| crystal | space group | method | spin polarisation of the current, negative for the minority spin [%] | lowest plasma frequency of any direction [eV] | highest plasma frequency of any direction [eV] | resistivity times mean free path [10⁻¹⁶ Ω m²] | resistivity times mean free path, along the best axis [10⁻¹⁶ Ω m²] | resistivity times mean free path, along the worst axis [10⁻¹⁶ Ω m²] |
|---|---|---|---|---|---|---|---|---|
| ReY2C2 | #62 | r²SCAN | 0.00 | 2.21 | 2.88 | 26.6 | 20.7 | 34.4 |
| W2Ti2C3 | #12 | r²SCAN | 0.00 | 3.31 | 4.53 | 14.8 | 12.5 | 21.2 |